{"compound": "NiRuMoNb", "space_group": "F-43m", "method": "DFT (PBEsol)", "atomic volume [Å3/atom]": 14.2}